First-principles data

Within a collision-limit estimate on PBE0-D3(BJ), the gas-phase reaction Mo(CO)5(N2) → Mo(CO)4(N2) + CO (remark: not checked against measurements) is found to have an upper limit of log10 k∞ (k∞ in s⁻¹) at 200 °C of 0.3, an upper limit of log10 k∞ (k∞ in s⁻¹) at 300 °C of 3.5 and an upper limit of log10 k∞ (k∞ in s⁻¹) at 400 °C of 5.7. Within a collision-limit estimate on PBE0-D3(BJ), the gas-phase reaction Ge(CF3)4 → Ge(CF3)3 + CF3 (remark: not checked against measurements) is found to have an upper limit of log10 k∞ (k∞ in s⁻¹) at 200 °C of -11.1, an upper limit of log10 k∞ (k∞ in s⁻¹) at 300 °C of -5.6 and an upper limit of log10 k∞ (k∞ in s⁻¹) at 400 °C of -1.7. Within a collision-limit estimate on ωB97M(2)//PBE0-D3(BJ), the gas-phase reaction Al(triaz)3 → Al(triaz)2 + triaz (triaz: 1,3-diisopropyltriazenido) (remark: not checked against measurements) is found to have an upper limit of log10 k∞ (k∞ in s⁻¹) at 200 °C of -27.0, an upper limit of log10 k∞ (k∞ in s⁻¹) at 300 °C of -18.2 and an upper limit of log10 k∞ (k∞ in s⁻¹) at 400 °C of -12.1. the gas-phase reaction SeF → Se + F was studied in a collision-limit estimate on r2SCAN-D4//PBE0-D3(BJ) (remark: not checked against measurements), where its upper limit of log10 k∞ (k∞ in s⁻¹) at 200 °C equals -22.0, its upper limit of log10 k∞ (k∞ in s⁻¹) at 300 °C equals -15.5 and its upper limit of log10 k∞ (k∞ in s⁻¹) at 400 °C equals -10.9. the gas-phase reaction ScCp2(OEt) → ScCp2 + OEt was studied in a collision-limit estimate on ωB97M-V//PBE0-D3(BJ) (remark: not checked against measurements; unsure, as CCSD(T) disagrees), where its upper limit of log10 k∞ (k∞ in s⁻¹) at 200 °C equals -27.3, its upper limit of log10 k∞ (k∞ in s⁻¹) at 300 °C equals -19.0 and its upper limit of log10 k∞ (k∞ in s⁻¹) at 400 °C equals -13.2. the gas-phase reaction SiHEt3 → SiEt3 + H was studied in a collision-limit estimate on r2SCAN-D4//PBE0-D3(BJ) (remark: not checked against measurements), where its upper limit of log10 k∞ (k∞ in s⁻¹) at 200 °C equals -24.5, its upper limit of log10 k∞ (k∞ in s⁻¹) at 300 °C equals -17.3 and its upper limit of log10 k∞ (k∞ in s⁻¹) at 400 °C equals -12.2. the gas-phase reaction SiH2Et2 → SiH2Et + Et was studied in a collision-limit estimate on r2SCAN-D4//PBE0-D3(BJ) (remark: not checked against measurements), where its upper limit of log10 k∞ (k∞ in s⁻¹) at 200 °C equals -15.6, its upper limit of log10 k∞ (k∞ in s⁻¹) at 300 °C equals -9.3 and its upper limit of log10 k∞ (k∞ in s⁻¹) at 400 °C equals -4.9. the gas-phase reaction GeCl2(thf) → GeCl2 + THF (thf: tetrahydrofuran) was studied in a collision-limit estimate on ωB97M-V//PBE0-D3(BJ) (remark: not checked against measurements), where its upper limit of log10 k∞ (k∞ in s⁻¹) at 200 °C equals 9.9, its upper limit of log10 k∞ (k∞ in s⁻¹) at 300 °C equals 11.3 and its upper limit of log10 k∞ (k∞ in s⁻¹) at 400 °C equals 12.4. the gas-phase reaction Ru(C2H4)(CO)4 → Ru(CO)4 + C2H4 was studied in a collision-limit estimate on ωB97M-V//PBE0-D3(BJ) (remark: not checked against measurements), where its upper limit of log10 k∞ (k∞ in s⁻¹) at 200 °C equals 5.0, its upper limit of log10 k∞ (k∞ in s⁻¹) at 300 °C equals 7.4 and its upper limit of log10 k∞ (k∞ in s⁻¹) at 400 °C equals 9.0. the gas-phase reaction Zn(OH) → Zn + OH was studied in a collision-limit estimate on r2SCAN-D4//PBE0-D3(BJ) (remark: not checked against measurements), where its upper limit of log10 k∞ (k∞ in s⁻¹) at 200 °C equals -6.5, its upper limit of log10 k∞ (k∞ in s⁻¹) at 300 °C equals -2.8 and its upper limit of log10 k∞ (k∞ in s⁻¹) at 400 °C equals -0.1. the gas-phase reaction SnMe3(OMe) → SnMe3 + OMe was studied in a collision-limit estimate on PBE0-D3(BJ) (remark: not checked against measurements), where its upper limit of log10 k∞ (k∞ in s⁻¹) at 200 °C equals -17.2, its upper limit of log10 k∞ (k∞ in s⁻¹) at 300 °C equals -10.9 and its upper limit of log10 k∞ (k∞ in s⁻¹) at 400 °C equals -6.6. the gas-phase reaction Pb(NMe2)3 → Pb(NMe2)2 + NMe2 was studied in a collision-limit estimate on ωB97M-V//PBE0-D3(BJ) (remark: not checked against measurements; at the collision or kT/h limit), where its upper limit of log10 k∞ (k∞ in s⁻¹) at 200 °C equals 13.0 and its upper limit of log10 k∞ (k∞ in s⁻¹) at 300 °C equals 13.1.